Calculated properties

| Crystal | Symmetry | Case | Theory | Remark | Result | experiment |
|---|---|---|---|---|---|---|
| W-Fe-Pt compound WFePt2 | P4/mmm | (110) surface plane, 3.8 Å film | HSEsol | - | work function Φ 4.82 eV | - |
| MnVSb2O8 | Cmmm | - | PBEsol+DMFT | - | largest screened d-shell local moment in the paramagnetic phase 3.902 μB; largest instantaneous d-shell magnetic moment 3.961 μB | - |
| V8Pt | I4/mmm | (101) surface, 5.7 Å film | GGA-PBEsol | - | γ_surf 3.01 J/m^2 | - |
| Cu2Sb2Se5 | C2/m | - | PBEsol+D3(BJ) | doubtful: it includes the strain energy of another functional's geometry | formation enthalpy -0.06 eV per atom | - |
| TaS2 (tantalum sulfide) | R-3m | Zn substitutional on Ta (Zn_{Ta}), 25% Zn | r2SCAN-L | - | near-Fermi-level density of states (DOS, window half-width ≈ 0.4 eV) 0.585 states/eV per atom | - |
| BaMnF6 (barium manganese fluoride) | R-3m | - | DFT-LDA | - | largest single-site spin moment (m_max) 2.652 μB; magnetocrystalline anisotropy energy (MAE, easy axis positive) -0.012 meV/atom; uniaxial magnetocrystalline anisotropy constant Ku (positive for easy axis) -0.139 MJ/m³; orbital moment of the most magnetic element -0.014 μB | - |
| CMoN2Nb2 | P3m1 | Hf substitutional on Nb (Hf_{Nb}) (next to 3 C and 3 N), 1 in 8 | r²SCAN | - | substitutional energy 0.04 eV | - |
| CuNiAl12 | R-3 | - | TM | - | average volume per atom 14.8 Å³/atom | - |
| Ti-Nb-Mo-Co compound TiNbMoCo | F-43m | neutral antisite Nb on the Co sublattice (Nb_{Co}), 32-atom cell | r²SCAN | doubtful | average outward breathing displacement of the defect's nearest neighbours 0.054 Å; maximum host-atom displacement Δr_max 0.076 Å | - |
| Ta2O5 (tantalum oxide) | Cmmm | Pd substitutional on Ta (Pd_{Ta}), 8.33% Pd | HSE | doubtful | computed widest gap in the density of states around EF 1.483 eV | undoped Ta2O5 (phase not stated): band gap = 4.0 eV |
| Zr3Zn3N | Fd-3m | Cd substituting for Zr, 1 in 12 | GGA-PBEsol | - | near-Fermi-level density of states (DOS, window half-width ≈ 0.4 eV) 0.571 states/eV per atom | - |
| AgAs4Ba4Cu2Li | Cm | - | r²SCAN | - | average volume per atom 30.7 Å³/atom | - |
| Ir2RhPt12 | I4/m | - | vdW-DF | doubtful: it includes the strain energy of another functional's geometry | formation enthalpy 0.08 eV per atom | - |
| Sc2Ni6Si (scandium nickel silicide) | P-3m1 | (0001) surface plane, 21.2 Å film | HSE | - | work function Φ 4.41 eV | - |
| RuB2 (ruthenium boride) | Pmmn | Si substitutional on Ru (Si_{Ru}), 25% Si | HSE12 | - | near-Fermi-level density of states (DOS, window half-width ≈ 0.4 eV) 0.212 states/eV per atom | - |
| Nb-Au-Ag compound NbAu2Ag | Cm | - | HSE | - | near-Fermi-level density of states (DOS, window half-width ≈ 0.4 eV) 0.467 states/eV per atom | - |